PdS$_{2}$/InSe heterobilayer by HSE06 with r2SCAN's spin-orbit shift -> calculated energy gap of InSe 2.388 eV, calculated energy gap of PdS$_{2}$ 2.214 eV
ZrSe$_{2}$/W$_{0.25}$Mo$_{0.75}$Te$_{2}$ heterobilayer by HSE06 with r2SCAN's spin-orbit shift (remark: unreliable, as it has next to no gap) -> calculated energy gap of W0.25Mo0.75Te2 1.328 eV, calculated energy gap of ZrSe$_{2}$ 1.075 eV
Cu$_{2}$WS$_{4}$/HfSe$_{3}$ heterobilayer by HSE06 with r2SCAN's spin-orbit shift -> calculated energy gap of HfSe$_{3}$ 1.053 eV, calculated energy gap of Cu$_{2}$WS$_{4}$ 2.485 eV
PtSSe on In2Se3-oct by HSE06 with r2SCAN's spin-orbit shift -> calculated energy gap of In$_{2}$Se$_{3}$-oct 1.504 eV, calculated energy gap of PtSSe 2.111 eV
SbI3 on MoTe2 by HSE06 with r2SCAN's spin-orbit shift -> calculated energy gap of MoTe$_{2}$ 1.367 eV, calculated energy gap of SbI$_{3}$ 2.416 eV
GaS/PbFI heterobilayer by HSE06 with r2SCAN's spin-orbit shift -> calculated energy gap of PbFI 2.774 eV, calculated energy gap of GaS 3.297 eV
MoSi$_{2}$N$_{4}$/SnS$_{2}$ heterobilayer by HSE06 with r2SCAN's spin-orbit shift -> calculated energy gap of SnS$_{2}$ 2.457 eV, calculated energy gap of MoSi$_{2}$N$_{4}$ 2.396 eV
ZrSe$_{2}$/PtS$_{2}$ heterobilayer by HSE06 with r2SCAN's spin-orbit shift -> calculated energy gap of PtS$_{2}$ 2.621 eV, calculated energy gap of ZrSe$_{2}$ 1.075 eV
W$_{0.75}$Mo$_{0.25}$Se$_{2}$/ZrS$_{2}$ heterobilayer by HSE06 with r2SCAN's spin-orbit shift -> calculated energy gap of ZrS$_{2}$ 1.981 eV, calculated energy gap of W0.75Mo0.25Se2 1.741 eV
SnS/WTeS heterobilayer by HSE06 with r2SCAN's spin-orbit shift -> calculated energy gap of WTeS 1.649 eV, calculated energy gap of SnS 2.126 eV
PtTeS/WTeS heterobilayer by HSE06 with r2SCAN's spin-orbit shift -> calculated energy gap of WTeS 1.649 eV, calculated energy gap of PtTeS 1.230 eV
Mo0.25W0.75S2 on SiH by HSE06 with r2SCAN's spin-orbit shift -> calculated energy gap of SiH 2.907 eV, calculated energy gap of Mo$_{0.25}$W$_{0.75}$S$_{2}$ 2.048 eV